Simulation summary

With LAK, we obtain for ScAsTe (space group Pnma) a theoretical difference between the direct and fundamental band gaps (LAK) of 0.07 eV. With LAK, we obtain for ZnSnSbP (space group Cc) a theoretical difference between the direct and fundamental band gaps (LAK) of 0.00 eV.